Compound	System	Method	Remark	Outward kinetic energy left to the Ag once it has escaped (estimated after a recoil of 3.86 eV) [eV]	Outward kinetic energy left to the Ag once it has escaped (estimated after a recoil of 5.154 eV) [eV]
Ag(111) without adsorbates	recoil ejection of Ag from the surface, kick along the outward normal to the Ag atom, which has 9 Ag-Ag bonds to the surface and is outermost, 0.86 nm² cell at 0 K	r2SCAN molecular dynamics	not checked against measurements	0.18	1.51